DFT results

When In2O3 (Ia-3) is measured, the formation enthalpy is -927.4 kJ/mol (298 K). With WC, we obtain for In₂O₃ (C2/m, #12) (remark: doubtful: it includes the strain energy of another functional's geometry) an E_f of -1.66 eV per atom.
With AM05, we obtain for HfWZr₂C₄ (Pmmm, #47) (remark: doubtful: it includes the strain energy of another functional's geometry) an E_f of -0.70 eV per atom.
Calculations on SrY₂O₄ (Fd-3m, #227) with BLYP (remark: doubtful: it includes the strain energy of another functional's geometry) yield an E_f of -3.62 eV per atom.
Calculations on Al₃P₂As (Imm2, #44) with PET-MAD-S 1.6 (machine-learned potential) yield an E_f of -0.69 eV per atom.